Computed values

tetragonal Hf5BN4 (space group I4/m), at a pressure of 1.5 GPa; GGA-PBEsol (remark: without LO-TO splitting); top zone-centre optical mode 686 cm^-1